Simulation summary

At the HSE06 level, Se on Si's site next to interstitial O in diamond cubic Si in Fd-3m (charge +1, spin 1/2, about Cs symmetry, nucleus: Si with 4 Si at 2.35 to 2.36 Å, 3.7 Å from the atom with the most spin, mean of 2 alike) (remark: probably depends on the cell's size) shows a Voronoi atomic spin population ρ of 0.014 electrons, a PAW-sphere s spin population of the atom of 0.002 electrons, an integrated p spin density inside the atomic PAW sphere of 0.002 electrons and an integrated d spin density inside the atomic PAW sphere of 0.001 electrons.
At the HSE06 level, the Sn_Ge-Vac_Si associate in zincblende SiGe (an ordered alloy, charge +1, spin 1/2, about Cs symmetry, nucleus: Ge with 3 Si at 2.40 to 2.43 Å, with the most spin) (remark: sensitive to the k-mesh) shows a Voronoi atomic spin population ρ of 0.306 electrons, a PAW-sphere s spin population of the atom of 0.035 electrons, an integrated p spin density inside the atomic PAW sphere of 0.145 electrons and an integrated d spin density inside the atomic PAW sphere of -0.001 electrons.